First-principles data

r2SCAN+SOC run on ZrTiTa2N4 (Pmm2), Mo substituting for Ti, 1 in 4 finished: electronic density of states near the Fermi level (within about 0.4 eV) = 0.329 states/eV per atom